{"compound": "Ca2Ge3SiZn4", "space_group": "P-4m2, No. 115", "method": "DFT (r2SCAN)", "mean imaginary part of the interband dielectric function from 800 to 2500 nm": 14}
{"compound": "CaCl9Cs3Mg2", "space_group": "P-3m1, No. 164", "method": "r2SCAN+rVV10", "electron band mass [m_e]": 0.43}